Simulation summary

Compound; Symmetry; Theory; Electrical resistivity due to phonon scattering at 300 K in the direction of highest conductivity, calculated with r²SCAN [uOhm cm]; Resistivity ratio of the least conductive to the most conductive direction at the r2SCAN level; Phonon-limited resistivity at 77 K from the Ziman formula (r2SCAN) [uOhm cm]; Temperature coefficient of resistivity (TCR) due to electron-phonon scattering at 300 K, calculated with r2SCAN [% per K]; Drude mean free time of electrons at 300 K from the r2SCAN functional [fs]; ħω_p (r²SCAN) [eV]
Ni5InP; P4/mmm; r2SCAN; 8.70; 1.55; 1.61; 0.373; 46.1; 3.05
tetragonal Th2GeAs; P4/mmm, #123; r2SCAN; 20.25; 1.1; 3.74; 0.354; 15.1; 3.87